First-principles data

Q: What does HSE06 give for the (001) surface of Ba4InO [I41/a] (4.5 Å film)?
A: The density of states within about 0.2 eV of the Fermi level is 0.494 states/eV per atom.

Task: estimate the HSE06 result for neutral fluorine in an interstitial position (F_i) in orthorhombic SSeZr [Pnma, orthorhombic] (24-atom cell, from the pure elements) (remark: doubtful: it includes the strain energy of another functional's geometry).
Answer: defect formation energy -1.9 eV

Q: What does r²SCAN give for the (101) facet of tetragonal LaNi4Si2 [I4/mcm, tetragonal] (5.1 Å film)?
A: The surface energy is 1.5 J/m2.

Task: estimate the PBEsol result for a selenium substitutional on nitrogen (Se_N) in chalcopyrite zinc tin nitride (1 in 16).
Answer: substitution energy 1.0 eV

Task: estimate the HSE06+D3(BJ) result for an ultrathin sheet of monoclinic Hf2S4Se2Ta [C2/m, monoclinic] (1 layer).
Answer: computed band gap 0.0 eV

Task: estimate the PBEsol result for a carbon substitutional on boron (C_B) in orthorhombic BPd2 [Pnnm, orthorhombic] (1 in 8).
Answer: density of states within about 0.4 eV of the Fermi level 0.267 states/eV per atom

Q: What does r2SCAN+rVV10 give for Cr substituting for Mn in Na2MnTeO6 [R3] (1 in 4)?
A: The net spin moment of the cell is 11 μB and the largest spin moment on one atom is 2.632 μB.

Task: estimate the LDA result for the (11-20) facet of trigonal Al3NbTi2 [P-3m1, trigonal] (4.5 Å film).
Answer: density of states within about 0.2 eV of the Fermi level 1.108 states/eV per atom

Q: What does HSE06 give for a (001)-oriented film of As2Mg (about 8 Å thick, with Sb for the outermost As)?
A: The ionization energy is 4.8 eV.

Q: What does HSE06 give for triclinic CoGe5Pd2Sb3 [P1, triclinic] (remark: doubtful: it includes the strain energy of another functional's geometry)?
A: The energy of formation is 0.0 eV/atom.

Q: What does HISS give for tetragonal BiPd6Zr [P4/mmm, tetragonal]?
A: The density of states within about 0.4 eV of the Fermi level is 0.318 states/eV per atom.

Task: estimate the HSE06 result for the (100) facet of monoclinic BaCuIr [C2/m, monoclinic] (5.3 Å film).
Answer: computed band gap 0.0 eV

Q: What does PBEsol give for the (100) surface of Zn4O3S [I-42m] (11.9 Å film)?
A: The ionization energy is 4.8 eV.

Task: estimate the PET-OMAD-S (machine-learned potential) result for a vanadium substitutional on tungsten (site 2 of 3) in orthorhombic Mo5W7 [Cmmm, orthorhombic] (1 in 14).
Answer: substitution energy -0.4 eV

Q: What does PBEsol give for the (100) facet of orthorhombic CuIr2La2 [Immm, orthorhombic] (6.4 Å film) (remark: doubtful)?
A: The density of states within about 0.2 eV of the Fermi level is 0.731 states/eV per atom.

Task: estimate the r²SCAN result for a vanadium substitutional on niobium (site 1 of 2) in hexagonal niobium carbide [P63/mmc, hexagonal] (1 in 24).
Answer: substitution energy 0.7 eV

Q: What does r2SCAN+D3(BJ) give for orthorhombic BrCl2INb [Immm, orthorhombic]?
A: The lattice constant a is 7.358 Å, the lattice constant b is 8.125 Å and the lattice constant c is 9.649 Å.

Q: What does PBEsol+DMFT give for hexagonal Al3CuNb2 [P63/mmc, hexagonal]?
A: The largest lasting moment of a d shell in the paramagnet is 0.078 μB, the largest instantaneous moment of a d shell is 1.734 μB and the mass enhancement of the quasiparticles is 1.086.

Q: What does r²SCAN give for tetragonal Ca4ClPS2 [I4/mmm, tetragonal]?
A: The lattice constant a is 5.733 Å, the lattice constant c is 11.66 Å, the density is 2.522 g/cm³, the mean distance to the nearest neighbour is 2.826 Å and the mean distance from Ca to its 6 nearest neighbours is 2.884 Å.

Task: estimate the HSE06 result for the (101) facet of tetragonal Sc3Y4 [I4/mmm, tetragonal] (10.2 Å film).
Answer: density of states within about 0.2 eV of the Fermi level 1.167 states/eV per atom

Task: estimate the LDA result for the (11-20) surface of Al2BPAs2 [P3m1] (5.6 Å film).
Answer: computed smallest direct gap 0.309 eV

Task: estimate the r²SCAN result for a neutral Mg vacancy in MgCoF5 [C2/c] (28-atom cell) (remark: not the ground state).
Answer: mean outward shift of the defect site's first shell of neighbours 0.170 Å and largest shift of a host atom 0.392 Å

Task: estimate the vdW-DF-C09 result for monoclinic Ba4ClFN4 [C2, monoclinic] (remark: doubtful: it includes the strain energy of another functional's geometry).
Answer: energy of mixing from Ba2N2F and Ba2N2Cl in the C2/c structure 26.57 meV/atom

Q: What does mBEEF give for the (0001) facet of hexagonal AlMg2Pd [P63/mmc, hexagonal] (8.6 Å film) (remark: doubtful: it includes the strain energy of another functional's geometry)?
A: The surface energy is 0.9 J/m2.